First-principles data

[PET-OMat-S (machine-learned potential)] Ta4InAlC2 (P-6m2, hexagonal): K0 = 178 GPa
[DFT-HSE06] Zn2TiGeO6 (R3, rhombohedral): calculated direct band gap = 4.698 eV
[r²SCAN+rVV10] GeSi2O6 (C222, orthorhombic), -1.5% uniaxial strain along [001]: calculated energy band gap = 5.2 eV
[BLYP] Au4InGe (P-6m2, hexagonal) (remark: doubtful: it includes the strain energy of another functional's geometry): formation energy from the elements = 0.1 eV per atom
[GFN1-xTB (tight binding)] kochkarite (PbBi4Te7), -0.75% biaxial strain in the (0001) plane: atomic volume = 30 Å³ per atom
[PBE0@PBE] Al3As2Sb (P3m1, trigonal), -0.5% biaxial strain in the (0001) plane: calculated energy band gap = 1.8 eV
[MACE-MPA-0 (machine-learned potential)] ZrSi2-type HfSi2: G_VRH = 111.8 GPa, E_VRH = 269.8 GPa, structural energy difference relative to the Fddd form = -115.5 meV per atom, νH = 0.206, longitudinal sound speed in the polycrystalline material = 6.124 km/s, polycrystalline transverse sound velocity = 3.726 km/s
[SevenNet-l3i5 (machine-learned potential)] BaPbRu2O6 (I-42m, tetragonal): formation energy from the elements = -1.3 eV per atom